Simulation summary

## Ag2HgGeS3Te (Cm), +3% biaxial strain in the (001) plane
DFT-LDA results
volume: 24 Å³ per atom

## YNiInSi2 (I-4m2)
r2SCAN meta-GGA results
remark: without LO-TO splitting
highest optical phonon frequency at Γ: 459 cm-1

## Zn4HgSeTe4 (I-4)
r2SCAN meta-GGA results
formation energy per atom: -0.5 eV per atom

## TaCr2Mn (F-43m), +2.4% biaxial strain in the (111) plane
N12 results
volume: 13 Å³ per atom

## Au2CrO2 (P-3m1)
WC results
DOS spin polarization near EF: 86.78 %
maximum spin magnetic moment on a single atom: 2.365 Bohr magnetons

## BAl3PSb3 (R3m)
PET-MAD-S 1.6 (machine-learned potential) results
volume: 25 Å³ per atom

## Y2TiNbGe2 (P-4m2)
LAK results
remark: doubtful: it includes the strain energy of another functional's geometry
formation energy per atom: -0.7 eV per atom

## α-GeTe (R3m)
r2SCAN meta-GGA results
remark: without LO-TO splitting
highest optical phonon frequency at Γ: 159 cm-1
experimental value: highest zone-centre phonon 122 cm⁻¹ (rhombohedral, A1 mode, Raman)

## P (Amm2), -1% biaxial strain in the (001) plane
rev-vdW-DF2 results
calculated lowest direct band-gap energy E_dir: 0.842 eV
experimental value: unstrained P (black phosphorus, Cmce): band gap 0.3 eV (bulk)

## PbSi8C (R3m)
PET-OMat-S (machine-learned potential) results
bulk modulus: 76 GPa

## TaNbWCu3 (Pm)
DFT (PBEsol) results
volume: 14 Å³ per atom

## Si3C (Imm2), on the lattice of Ge3C
DFT (PBEsol) results
lowest ω_opt(Γ) (< 0 if imaginary): 97.97 cm-1

## CaMgZn2Al (I-4m2), +1.5% biaxial strain in the (001) plane
r2SCAN meta-GGA results
remark: without LO-TO splitting
highest optical phonon frequency at Γ: 262 cm-1

## Pb2TiSe2S2 (Fmm2)
DFT (PBEsol) results
remark: without LO-TO splitting
highest optical phonon frequency at Γ: 424 cm-1

## TiMoSi2 (Pmn21)
SevenNet-0 (machine-learned potential) results
formation energy per atom: -0.7 eV per atom

## LiMnBr4 (I-4)
AM05 results
maximum spin magnetic moment on a single atom: 3.751 Bohr magnetons